Within LDA (VWN), Y3MgN (Pm-3m) (-1.5% (001) biaxial strain) (remark: doubtful: the average over energy may be far from the value at the Fermi level itself, and can even change the other way) is found to have a mean density of states in a window of roughly ±0.2 eV centred on EF of 1.066 states/eV per atom.

Bf-TiB was studied in DFT-PBEsol, where its calculated bandgap energy equals 0.00 eV. As measured, TiB (Pnma) has a band gap of 0 eV (a metal, no gap).

Within DFT-PBEsol, L12 Au3Ni (remark: doubtful) is found to have a mean Fermi speed of 4.694 10⁵ m/s.

Cu2PdLa (R3m) was studied in DFT-PBEsol, where its incompressibility equals 89 GPa.